{"formula": "NiAs-type PtBi", "xc": "r²SCAN+rVV10", "mean density of states in a window of roughly ±0.2 eV centred on EF [states/eV per atom]": 0.454, "mean Fermi velocity ⟨vF⟩ [10⁵ m/s]": 9.202}
{"formula": "Mo3NbSe2Te6", "sg": "Imm2, orthorhombic", "xc": "rVV10", "remark": "doubtful", "mean density of states in a window of roughly ±0.4 eV centred on EF [states/eV per atom]": 0.336}
{"formula": "HfSn2S4Se2", "case": "sheet, -1.2% biaxial strain in its plane", "xc": "DFT (PBEsol)", "remark": "doubtful", "E_vac − E_VBM [eV]": 6.32}
{"formula": "cubic Ti2C", "case": "+1% biaxial strain in the (001) plane", "xc": "DFT (PBEsol)", "mean density of states in a window of roughly ±0.4 eV centred on EF [states/eV per atom]": 0.530, "energy relative to the unstrained structure [meV per atom]": 1.564, "average in-plane stress (tensile positive) [GPa]": 2.003}